Computed values

With DFT (r2SCAN), we obtain for Co50Fe40B10 glass (remark: a learned potential made the glass) a mass density of 8.107 g/cc, a mean coordination number (MCN) of 12.5, a mean bond distance of 2.498 Å and a ΔE_form of 0.0457 eV atom⁻¹.

Calculations on Sb32Ge7Se61 glass with DFT (r2SCAN) (remark: a learned potential made the glass) yield a static relative permittivity ε_r of 24.8.

With r2SCAN with HSE06's shift, we obtain for 47.9Ta2O5–23.1Bi2O3–20.5TiO2–8.5GeO2 glass (mol%) (remark: a learned potential made the glass) a theoretical optical gap E_opt from Tauc extrapolation of 4.17 eV and a refractive index (633 nm) of 2.203.

Calculations on Ge9Si6Se85 glass with a learned potential yield a mass density of 3.872 g/cc, a total atom concentration of 30.95 atoms/nm³ and an average CN of 2.301.

With r2SCAN+rVV10, we obtain for Hf0.6Lu0.4O0.72N0.72 glass (remark: a learned potential made the glass) a mass density of 9.797 g/cc, a Young modulus of 144 GPa, a mean cation coordination number of 5.61, a mean bond distance of 2.177 Å and a ΔE_form of -2.70 eV atom⁻¹.

Calculations on amorphous Ge84Al16 oxide with DFT (r2SCAN) (remark: a learned potential made the glass) yield a static relative permittivity ε_r of 6.30.

Calculations on amorphous Zn52Ge30W18 oxide with r2SCAN+rVV10 (remark: a learned potential made the glass) yield a mass density of 5.508 g/cc, a Young modulus of 68.1 GPa, a mean cation coordination number of 4.55, a mean bond distance of 1.902 Å and a ΔE_form of -1.83 eV atom⁻¹.

With r2SCAN with HSE06's shift, we obtain for amorphous Sb56Si14S30 (remark: a learned potential made the glass) a refractive index (1550 nm) of 4.191.

With DFT (r2SCAN), we obtain for Si0.89Al0.11O1.097N0.565 glass (remark: a learned potential made the glass) a static relative permittivity ε_r of 5.70.

Calculations on 69.3HfO2–30.7Nb2O5 glass (mol%) with r2SCAN+rVV10 (remark: a learned potential made the glass) yield a mass density of 6.842 g/cc, a Young modulus of 102 GPa, a mean cation coordination number of 6.06, a mean bond distance of 2.045 Å and a ΔE_form of -3.28 eV atom⁻¹.

Calculations on amorphous Si30In25Zn25W20 oxide with r2SCAN with HSE06's shift (remark: a learned potential made the glass) yield a theoretical optical gap E_opt from Tauc extrapolation of 4.06 eV and a refractive index (633 nm) of 1.859.

With r2SCAN with HSE06's shift, we obtain for Si17Te83 glass (remark: a learned potential made the glass) a refractive index (1550 nm) of 3.930.

Calculations on 80HfO2–17.4SiO2–2.6Al2O3 glass (mol%) with r2SCAN+rVV10 (remark: a learned potential made the glass) yield a mass density of 8.032 g/cc, a Young modulus of 139 GPa, a mean cation coordination number of 5.82, a mean bond distance of 2.034 Å and a ΔE_form of -3.56 eV atom⁻¹.

With DFT (r2SCAN), we obtain for amorphous Si oxynitride with 85% N (remark: a learned potential made the glass) a static relative permittivity ε_r of 8.14.

With r2SCAN with HSE06's shift, we obtain for Ge33Te41S26 glass (remark: a learned potential made the glass; this method failed a lab check: Tauc gap, between like materials) a theoretical optical gap E_opt from Tauc extrapolation of 0.923 eV.

With r2SCAN with HSE06's shift, we obtain for Si0.62B0.38O1.316N0.329 glass (remark: a learned potential made the glass) a theoretical optical gap E_opt from Tauc extrapolation of 5.93 eV and a refractive index (633 nm) of 1.568.